First-principles data

At the HSE06 hybrid DFT level, Ti_Hf in a stack of (010)-oriented m-HfO<sub>2</sub> between (001)-oriented TiN electrodes with an O excess of 3.7 nm⁻² (in monoclinic HfO<sub>2</sub>, 3.2 Å from the outermost electrode layer at interface 1, site with 6 O nearest neighbours, areal density 9.4×10¹³ cm⁻²) (remark: one site in one model; only its sign was checked against measurements) shows a ΔΦ<sub>e</sub>, positive for increasing effective work function of 0.02 eV.